Ti$_3$RhAl$_3$Sn$_2$ (space group P-62m) by GGA-PBEsol -> heat of formation -0.41 eV atom⁻¹
In$_2$Sb$_2$Te$_3$SSe$_2$ (space group Pm) by SCAN+rVV10 -> heat of formation -0.17 eV atom⁻¹
Cd6SSe4Te (space group P3m1) by GGA-PBEsol -> heat of formation -0.53 eV atom⁻¹
YSc2AlN4 (space group R3m) by MACE-MPA-0+D3(BJ) (machine-learned potential) -> heat of formation -1.78 eV atom⁻¹
SrLuAuS$_3$ (space group Cmcm) by MS0 -> heat of formation -1.61 eV atom⁻¹
PbAs$_2$Te$_4$ (space group R-3m) by LAK (remark: doubtful: it includes the strain energy of another functional's geometry) -> heat of formation 0.02 eV atom⁻¹
Ir2CoAl4 (space group R-3m) by r2SCAN meta-GGA -> heat of formation -0.79 eV atom⁻¹
In4Ni4BiSb3 (space group P-43m) by AM05 -> heat of formation -0.15 eV atom⁻¹
Sr2PdAl2Ga (space group P-6m2) by r2SCAN meta-GGA -> heat of formation -0.52 eV atom⁻¹
ordered TiTa$_{2.5}$Nb$_{0.5}$ (space group I4/mmm) by PET-OMAD-S (machine-learned potential) -> heat of formation 0.03 eV atom⁻¹
YScIn$_2$N$_4$ (space group P-42m) by GGA-PBEsol -> heat of formation -0.78 eV atom⁻¹
Zr$_3$SSe$_3$Te$_2$ (space group P3m1) by r2SCAN meta-GGA (remark: doubtful: it includes the strain energy of another functional's geometry) -> heat of formation -1.44 eV atom⁻¹
Ba2CdSbO6 (space group Fm-3m) by SevenNet-0 (machine-learned potential) -> heat of formation -1.92 eV atom⁻¹
NaPdO$_6$Br (space group P312) by DFT-LDA -> heat of formation -0.60 eV atom⁻¹
HgGaAlS$_3$Se (space group P1) by PBEsol+D3(BJ) -> heat of formation -0.88 eV atom⁻¹
Sc$_3$Au$_2$Pt (space group P4/mmm) by SevenNet-0 (machine-learned potential) -> heat of formation -0.97 eV atom⁻¹
SnPtS$_4$ (space group P3m1), 1 + 1 superlattice by r²SCAN+D3(BJ) -> heat of formation -0.53 eV atom⁻¹
IrNiCu (space group P3m1) by MACE-MPA-0 (machine-learned potential) -> heat of formation 0.07 eV atom⁻¹
W$_4$Nb$_3$ (space group R3m) by MACE-MPA-0 (machine-learned potential) -> heat of formation -0.06 eV atom⁻¹
TiMnSb (space group P4/nmm) by r2SCAN meta-GGA -> heat of formation -0.24 eV atom⁻¹
Hf2TaSe4Te2 (space group P3m1) by DFT-LDA (remark: doubtful: it includes the strain energy of another functional's geometry) -> heat of formation -0.96 eV atom⁻¹
WAl$_2$ (space group Cmcm) by TM (remark: doubtful: it includes the strain energy of another functional's geometry) -> heat of formation -0.10 eV atom⁻¹
TaNb$_2$Mo$_5$ (space group I4/mmm) by DFT-LDA -> heat of formation -0.13 eV atom⁻¹
Al$_2$ZrO$_5$ (space group Cmcm) by r2SCAN meta-GGA -> heat of formation -3.37 eV atom⁻¹
MgZr$_2$Au$_3$ (space group P4/mmm) by HSE06 hybrid DFT -> heat of formation -0.53 eV atom⁻¹
HfTiPd$_2$W$_2$ (space group Imm2) by GGA-PBEsol -> heat of formation -0.09 eV atom⁻¹
MnFeO3 (space group R3) by r2SCAN meta-GGA -> heat of formation -1.85 eV atom⁻¹
Mn$_3$Co$_4$Pb (space group I4/mmm) by r2SCAN meta-GGA -> heat of formation 0.04 eV atom⁻¹
In$_6$P$_5$As (space group P-4m2) by GGA-PBEsol -> heat of formation -0.20 eV atom⁻¹
LiCuInAlSe$_4$ (space group I-4) by PBEsol+D3 -> heat of formation -0.73 eV atom⁻¹
Ag$_8$In$_3$Sn (space group Imm2) by GGA-PBEsol -> heat of formation -0.06 eV atom⁻¹
VPdGa$_2$ (space group P4/mmm) by GGA-PBEsol -> heat of formation -0.39 eV atom⁻¹